Computed values

Within rVV10, a 2D slab of TiSbSe$_4$ in C2/m, monoclinic (thickness of 2 layers) is found to have an average DOS within approximately ±0.2 eV of the Fermi level of 0.472 states/eV per atom.
A sheet of HfTaV2S8 in P2/m (2 layers) was studied in rev-vdW-DF2, where its electron work function equals 5.80 eV.
Within r2SCAN+SOC, the (001) surface of NbPbF$_6$ in Fm$\bar{3}$m, cubic (t$_{film}$ = 8.8 Å) is found to have a surface energy γ of 0.10 J/m^2.
Within r²SCAN, a neutral Zn antisite on the Ga site (site 2 of 2) in ordered Mg$_{2.5}$Zn$_{0.5}$Ga$_2$ in P4/mmm, tetragonal (40 atoms per supercell) is found to have a mean radial shift ⟨Δr⟩ of the defect's first neighbours (negative if inward) of -0.018 angstrom and a maximum host-atom displacement of 0.032 angstrom.
Re at the Mo position (12-fold site) in Al$_8$Mo$_3$ in C2/m, monoclinic (1 out of 9) was studied in r²SCAN, where its substitutional energy equals 0.72 eV.
A neutral missing Hf atom in NbTaHf$_2$C$_4$ in I4/mmm, tetragonal (32-atom cell, chemical potentials of the pure elements) was studied in LAK (remark: doubtful: it includes the strain energy of another functional's geometry), where its formation enthalpy equals 6.45 eV.
Within HSE06, Na$_4$H$_8$InBO$_8$Cl$_2$ in P$\bar{4}$m2, tetragonal is found to have a formation energy of -1.54 eV per atom.
cubic Zr$_2$C was studied in PBEsol, where its average DOS within approximately ±0.4 eV of the Fermi level equals 0.451 states/eV per atom.